- anatase cell of 8 TiO₂ units in which erbium replaces 1 of the titanium atoms and fluorine replaces 1 of the oxygen atoms, lowest arrangement found, stress-free, space group Cmm2: r²SCAN+rVV10 (remark: not checked against measurements) effective coordination number (ECoN) of Er 5.8, largest deviation of Er from its ideal lattice site 0.02 Å, largest deviation of O from its ideal lattice site 0.37 Å, largest deviation of F from its ideal lattice site 0.63 Å
- the aqueous equilibrium [NbO(OH)4(H2O)]⁻ + C2H5NO2 ⇌ [NbO(C2H4NO2)(OH)3]⁻ + 2 H2O, ligand, in any protonation state: glycinate: DLPNO-CCSD(T)/CBS//B3LYP-D4 plus ωB97M-V/SMD solvation with no outer waters (remark: not checked against measurements, and ωB97M-V/SMD's mean absolute error on binding constants is 8.1 log units) log_10 K (25 °C) 7.0
- Ru(0001) (clean surface), tricarbonyl(trimethylenemethane)ruthenium adsorbed on a full inhibitor layer of C6H6 (bound by C6H6 → C6H6*; 2.5 per nm²), less one molecule per cell,, A = 1.57 nm², P = 10 Pa: transition-state theory on optB88-vdW//r²SCAN+rVV10 (remark: not checked against measurements; with estimated vibrations) lg θeq for molecular adsorption at 250 °C, with no reactions considered 0.0
- cubic yttria in Ia3̄, nitrogen–vacancy complex (N(O)–V(O)), lowest-energy configuration for each charge state: DFT-HSE06 (remark: not checked against measurements) lowest eigenvalue of the elastic dipole tensor in charge state +1, with the Fermi level at the VBM (positive for lattice expansion) -0.2 eV, middle eigenvalue of the elastic dipole tensor, charge state +1, EF at the valence band maximum (positive for lattice expansion) 5.6 eV, P_max(q = +1, EF = E_VBM), largest eigenvalue of the elastic dipole tensor (positive = expansion) 6.6 eV
- elementary step CH₂NH* + * → CH₂N* + H* on Mo(321): optB88-vdW//rev-vdW-DF2 (remark: the same calculation in rev-vdW-DF2 missed its lab check) forward activation barrier from the adsorbed reactant 0.96 eV, ETS relative to the gas-phase reactant -1.62 eV
- the aqueous cleavage of the Si-N bond of Si(NH2)2F-NHSiH3 (a cluster model of silicon nitride) by two HF, 3 further explicit waters, etchant at 1 mol/L, its parts already together, associative path: r²SCAN-D4/SMD//B3LYP-D4 (remark: this method missed its lab check) ΔG of the reactant complex vs. separated reactants (25 °C) -1.3 kJ mol⁻¹, relative Gibbs energy of TS1 (Si-F bond forming and H transfer, 25 °C, separated reactants taken as zero) 5.9 kJ mol⁻¹, G(first intermediate, adduct) − G(separated reactants) at 25 °C -49.0 kJ mol⁻¹, relative Gibbs energy of TS2 (hydrogen transfer, 25 °C, separated reactants as zero) -50.8 kJ mol⁻¹, ΔG(separated reactants → adduct Int2) at 25 °C -64.2 kJ mol⁻¹, free energy of adduct intermediate IM3 with respect to the isolated reactants at 25 °C -119.8 kJ mol⁻¹
- amorphous In-Ga-Zn oxide (In:Ga:Zn = 5:1:3), In atom (bonded to 5 O; to 6 O without the defect; 3.66 Å from the defect) at interstitial H (charge -1; as H on metal; nearest metals In at 1.8 Å, Ga at 2.0 Å, Ga at 2.6 Å, Zn at 2.8 Å and In at 3.4 Å): DFT-r2SCAN (remark: such values missed their lab check, which had only other elements; a learned potential made the glass; usually not the lowest form at this charge; the sign means little, as η is near 1) ¹¹⁵In quadrupole coupling C_Q (eQV_zz/h) -167 MHz, electric field gradient asymmetry parameter 0.90
- NH₃ adsorbed on the clean β-Si₃N₄(101̄0) surface, 0.76 intact molecules per nm²: r²SCAN+rVV10 length of the shortest adsorbate-to-surface N-Si bond 1.90 Å, largest N-H bond length change upon adsorption 0.007 Å
- Rh₂Si (012) surface in Pnma, outer planes as cut: Rh/Rh/Rh/Rh at depths of 0.0/0.1/0.7/0.8 Å, axes: 5.5 × 3.9 × 7.4 Å: r²SCAN+rVV10//rev-vdW-DF2 (remark: not checked against measurements) work function Φ 4.66 eV
- C₂H₅(ads) → C₂H₄(ads) + H(ads) on NiSi(111) with mixed Ni/Si termination: rev-vdW-DF2 d(C–H) at the transition state for the bond being cleaved 1.76 Å, rigid-slab imaginary frequency at the first-order saddle point, given as a positive number 679 1/cm, net QTAIM charge on the adsorbate in the transition state -0.90 e, ZPE correction to the forward barrier -0.15 eV
- amorphous In-Ga-Zn oxide (In:Ga:Zn = 3:1:2), O atom (bonded to 1 In, 1 Ga and 1 Zn; 3.92 Å from the defect) at an O vacancy holding one H (charge -1; as H on metal; the missing O was bonded to 3 In; nearest metals In at 1.5 Å, In at 2.2 Å, Ga at 2.5 Å, In at 2.7 Å and In at 3.5 Å): HSE06 on r²SCAN geometries (remark: such values missed their lab check; a learned potential made the glass; it may ionize in a larger cell; metals trap two of the electrons, and in HSE06 such forms are almost never as stable as charge +1; includes a lasting rearrangement of the glass) ¹⁷O C_Q 5.42 MHz
- fluorinated rutile SnO2(110), with 4.7 terminal F and 4.7 bridging F per nm², etch step *SnF + *O + HF(g) + HF(g) → *SnF-F + *O-H + HF(g) (HF splitting its H-F bond over SnF and O, with a second HF as the proton's relay), in-plane cell area of 1.29 nm²: rev-vdW-DF2//r²SCAN+rVV10 (remark: not checked against measurements; other bonds change too; sensitive to the slab's thickness; the product isn't quite the equation's) reaction energy from separated reactants to separated products 1.12 eV, reaction energy ΔEr (free reactants to adsorbed products, desorption excluded) 0.52 eV, E_des of the gaseous product 0.60 eV
- a single Ag adatom on Cu(111): RPBE (remark: the same calculation in r2SCAN+rVV10 missed its lab check on metal adatoms) Eb of the adatom relative to the free atom (negative = bound) -1.846 eV
- decomposition of chemisorbed HI into hydrogen and iodine adatoms on Rh(111) pre-covered with 6.0 iodine atoms per nm², A = 1.01 nm²: harmonic transition-state theory on RPBE//rev-vdW-DF2 (remark: the saddle is mainly another motion than the bond's breaking; the reactant is unbound in this method, so this means little) log10 k_fwd (s⁻¹) at 200 °C 11.0, log10 k_fwd (s⁻¹) at 300 °C 11.4, log10 k_fwd (s⁻¹) at 400 °C 11.7
- junction with 7 monolayers of bcc W(110) between two fcc Ir(111) electrodes, layers named in order from the bottom, domain matching 15:14:15 in surface cells, strain within 1.8%, close-packed rows offset in azimuth by 11° then 11° relative to the preceding layer, one lead twinned relative to the other: DFT-PBEsol (remark: the same calculation in r2SCAN missed its lab check; an idealized interface) work of adhesion between the W and the upper Ir 5.70 J m⁻²
- gas-phase reaction ReCl(CO)5 → Re(CO)5 + Cl: a collision-limit estimate on PBE0-D3(BJ) (remark: not checked against measurements) maximum possible log10 k∞ at 200 °C, k∞ in s⁻¹ -20.8, maximum possible log10 k∞ at 300 °C, k∞ in s⁻¹ -14.2, maximum possible log10 k∞ at 400 °C, k∞ in s⁻¹ -9.6